{"formula": "SrSnO₂", "sg": "#99", "xc": "GGA-PBEsol", "calculated electronic band gap [eV]": 1.02}
{"formula": "ordered GaP₀.₂As₀.₈", "sg": "#160", "xc": "GGA-PBE", "D_calc [g/cm³]": 4.876, "average nearest-neighbor distance [Å]": 2.454, "lattice parameter a [Å]": 4.030, "lattice parameter c [Å]": 49.35, "average of the 4 shortest interatomic distances from the Ga site [Å]": 2.468}
{"formula": "ordered Cd₀.₅Zn₀.₅Te", "sg": "#156", "xc": "GGA-PBE", "calculated lowest direct bandgap [eV]": 0.626}
{"formula": "In₄GaAlP₆", "sg": "#8", "xc": "GGA-PBEsol", "lattice parameter a [Å]": 17.69, "cell length b [Å]": 4.049, "lattice parameter c [Å]": 8.098, "D_calc [g/cm³]": 4.364, "average nearest-neighbor distance [Å]": 2.458, "β (conventional cell) [deg]": 103.2}
{"formula": "W₂MoO₉", "sg": "#164", "case": "+2.4% biaxial strain in the (11-20) plane", "xc": "PET-OMat-S (machine-learned potential)", "mean atomic volume [Å^3/atom]": 14.6}
{"formula": "Li₂NbBiO₆", "sg": "#146", "case": "-3% biaxial strain in the (0001) plane, other dimensions held", "xc": "r2SCAN meta-GGA", "calculated electronic band gap [eV]": 1.93}
{"formula": "ordered Ta₀.₅Nb₀.₅Ru", "sg": "#123", "xc": "LAK", "formation energy from the elements [eV per atom]": -0.39}
{"formula": "In₂AlN₃", "sg": "#164", "case": "at 8 GPa", "xc": "r2SCAN meta-GGA", "mean atomic volume [Å^3/atom]": 10.8}
{"formula": "LuGe₂", "sg": "#65", "case": "-1% biaxial strain in the (100) plane", "xc": "GGA-PBEsol", "mean atomic volume [Å^3/atom]": 19.0}
{"formula": "IrCoNi₂Si₄", "sg": "#6", "xc": "PET-OMat-S (machine-learned potential)", "remark": "without LO-TO splitting", "highest-frequency Γ mode without LO–TO splitting [cm-1]": 435}
{"formula": "HfNi₂", "sg": "#227", "case": "on the lattice of HfZn2", "xc": "GGA-PBEsol", "average nearest-neighbor distance [Å]": 2.704, "average of the 6 shortest interatomic distances from the Ni site [Å]": 2.556}
{"formula": "CoNi₃Si₂", "sg": "#26", "xc": "r2SCAN meta-GGA", "distance from cobalt to the furthest atom in its first coordination sphere [Å]": 2.668}